{"formula": "GaIn3Se3S", "sg": "P3m1, #156", "case": "Ga-site Ge, 1 in 4", "xc": "rVV10", "substitution energy [eV]": 1.19}
{"formula": "NiFe4(100) surface", "sg": "C2/m, #12", "case": "17.5 Å film", "xc": "DFT-PBE", "density of states within about 0.2 eV of the Fermi level [states/eV per atom]": 0.971, "spin polarisation near the Fermi level [%]": -55.13, "largest spin moment on one atom [μB]": 2.843}